Computed values

PBEsol predicts that monoclinic Cs2ThI2Br4 (No. 12) has a one-third of the trace of the high-frequency dielectric tensor of 3.521 and a directionally averaged long-wavelength refractive index of 1.877. HSE12s gives rock-salt tin monoselenide (uniaxial [110] strain of +2.4%) an energy difference ΔE with respect to the unstrained lattice of 2.898 meV/atom and a σ (uniaxial, tension positive) of 1.448 GPa.